1. ordered BiSbS1.5Te1.5 (R-3m, #166), shear strain of +4.5% between the [1-100] and [0001] directions: rVV10 lowest zone-centre optic mode frequency (negative when imaginary) 12.58 1/cm
2. V4WOs (Cmmm): PET-OMat-S (machine-learned potential) lowest zone-centre optic mode frequency (negative when imaginary) 149.8 1/cm
3. LiBS2 (I-42d, #122): SevenNet-0+D3(BJ) (machine-learned potential) lowest zone-centre optic mode frequency (negative when imaginary) 117.0 1/cm
4. CsKRb2Mg4As4 (I4mm): r2SCAN meta-GGA lowest zone-centre optic mode frequency (negative when imaginary) 61.72 1/cm, ε∞ (isotropic average) 6.013, polarization-averaged long-wavelength refractive index 2.452
5. InAl5AsSb5 (P3m1, #156): HSE06 hybrid DFT lowest zone-centre optic mode frequency (negative when imaginary) 32.76 1/cm
6. WRu5Al4 (P4/mmm, #123): SevenNet-l3i5 (machine-learned potential) lowest zone-centre optic mode frequency (negative when imaginary) 38.13 1/cm
7. Ba4AsCl5 (Immm, #71): r2SCAN+D3(BJ)-ATM lowest zone-centre optic mode frequency (negative when imaginary) 37.85 1/cm, ε∞ (isotropic average) 3.560, polarization-averaged long-wavelength refractive index 1.887
8. TiCu2Zn (F-43m, #216): r2SCAN meta-GGA lowest zone-centre optic mode frequency (negative when imaginary) 167.4 1/cm
9. HgTe (F-43m), +2% uniaxial strain along [111]: rev-vdW-DF2 lowest zone-centre optic mode frequency (negative when imaginary) 100.7 1/cm
10. SrO3 (Aea2, #41): DFT (PBEsol) lowest zone-centre optic mode frequency (negative when imaginary) 58.23 1/cm, ε∞ (isotropic average) 3.103, polarization-averaged long-wavelength refractive index 1.762
11. BrCl (Cmcm, #63), under biaxial strain of -1% in the (100) plane: rVV10 (remark: doubtful: it relaxed to a cell whose proportions differ from the given one's by over 8%) lowest zone-centre optic mode frequency (negative when imaginary) 46.70 1/cm
12. ZnO, [1-100] axis strained uniaxially by +0.5%: rigid-ion Morse (force field) lowest zone-centre optic mode frequency (negative when imaginary) 111.2 1/cm
13. ScY4N5 (I4/m), on the lattice of ScIn4N5: HSE06 hybrid DFT lowest zone-centre optic mode frequency (negative when imaginary) 163.6 1/cm
14. RaCd2Sb2 (P-3m1, #164): r2SCAN meta-GGA lowest zone-centre optic mode frequency (negative when imaginary) 39.98 1/cm
15. ZrGaAl2 (I4/mmm, #139): PET-OMAD-S (machine-learned potential) lowest zone-centre optic mode frequency (negative when imaginary) 86.94 1/cm
16. ordered Zn0.25Hg0.75Te (Amm2, #38): BEEF-vdW lowest zone-centre optic mode frequency (negative when imaginary) 10.05 1/cm